Computed values

## BaMg2O3 [Immm], (100) surface, 5.3 Å film
HSE06 results
γ_surf: 1.36 J/m2

## Ir2Pt [Cmcm, No. 63], (010)-oriented surface, t_film = 11.6 Å
r2SCAN results
γ_surf: 2.36 J/m2

## CaLaCuTe3 [P21/m], (010) surface, 8.6 Å film
HSE03 results
remark: doubtful: it includes the strain energy of another functional's geometry
γ_surf: 0.52 J/m2

## Mg2Pd3Zn [P4/mmm], (110) surface, 8.4 Å film
WC results
remark: doubtful: it includes the strain energy of another functional's geometry
γ_surf: 1.44 J/m2

## UFe4Sn2 [P42/mnm, No. 136], (100)-oriented surface, t_film = 3.5 Å
PBEsol results
γ_surf: 1.26 J/m2

## Sc2Ge2Se5 [Cm, No. 8], (010)-oriented surface, t_film = 5.5 Å
r²SCAN+SOC results
remark: doubtful: it includes the strain energy of another functional's geometry
γ_surf: 0.20 J/m2

## Zr2PbC MAX phase, (11-20)-oriented surface, t_film = 6.7 Å
HSEsol results
remark: doubtful: it includes the strain energy of another functional's geometry
γ_surf: 2.10 J/m2

## HfWN [P3m1, No. 156], (11-20)-oriented surface, t_film = 6.2 Å
PBEsol results
γ_surf: 2.67 J/m2

## W6Mo [C2/m, No. 12], (100)-oriented surface, t_film = 9.0 Å
EAM (force field) results
γ_surf: 3.03 J/m2

## MgCuS2 [P3m1, No. 156], (11-20)-oriented surface, t_film = 7.6 Å
LDA results
remark: doubtful: it includes the strain energy of another functional's geometry
γ_surf: 0.58 J/m2

## In4AlN5 [I-4m2, No. 119], (100)-oriented surface, t_film = 3.4 Å
PBEsol+D3(BJ) results
remark: doubtful: it includes the strain energy of another functional's geometry
γ_surf: 1.33 J/m2

## Ti4FeRh [P4/mmm], (101) surface, 5.7 Å film
PBEsol results
γ_surf: 2.44 J/m2

## Ba2TlPCl2 [P-6m2, No. 187], (11-20)-oriented surface, t_film = 4.4 Å
LDA results
remark: doubtful: it includes the strain energy of another functional's geometry
γ_surf: 0.42 J/m2

## Au2Al [Pnma, No. 62], (001)-oriented surface, t_film = 13.3 Å
LDA results
remark: doubtful: it includes the strain energy of another functional's geometry
γ_surf: 1.64 J/m2

## tin ditelluride (SnTe2) [P-3m1, No. 164], (0001)-oriented surface, t_film = 17.1 Å
HSE06 results
remark: doubtful: it includes the strain energy of another functional's geometry
γ_surf: 0.03 J/m2

## Ge2Te3 [R-3m], (11-20) surface, 6.1 Å film
mBEEF results
remark: doubtful: it includes the strain energy of another functional's geometry
γ_surf: 0.29 J/m2

## Rh5Pt [P4/mmm, No. 123], (110)-oriented surface, t_film = 3.8 Å
r2SCAN results
γ_surf: 2.53 J/m2

## CaLa4Zn5 [P4/mmm, No. 123], (110)-oriented surface, t_film = 10.4 Å
PBEsol results
γ_surf: 0.84 J/m2

## Sc4SiTe3 [I4/mmm, No. 139], (100)-oriented surface, t_film = 8.5 Å
r2SCAN results
γ_surf: 0.47 J/m2

## Zr4ZnIn [C2/m], (110) surface, 14.5 Å film
HSE06 results
remark: doubtful: it includes the strain energy of another functional's geometry
γ_surf: 1.57 J/m2

## AgCuO2 [P21/c, No. 14], (001)-oriented surface, t_film = 9.6 Å
PBEsol+D3 results
remark: doubtful: it includes the strain energy of another functional's geometry
γ_surf: 1.40 J/m2

## KTlO2 [R-3m, No. 166], (11-20)-oriented surface, t_film = 3.4 Å
r2SCAN results
γ_surf: 0.55 J/m2

## SrCaAg2As2 [P-3m1, No. 164], (11-20)-oriented surface, t_film = 6.7 Å
r²SCAN+rVV10 results
γ_surf: 1.09 J/m2

## IrSnSe [P21/c, No. 14], (001)-oriented surface, t_film = 8.9 Å
optB86b-vdW results
remark: doubtful: it includes the strain energy of another functional's geometry
γ_surf: 1.21 J/m2